Calculated properties

trigonal C5Si7 (No. 157) by TASK → hole effective mass (harmonic mean over directions) 0.553 m_0
trigonal Au2In2MgSr (No. 164) by HSEsol → density of electronic states g(E) within roughly 0.2 eV on either side of the Fermi level 0.313 states/eV per atom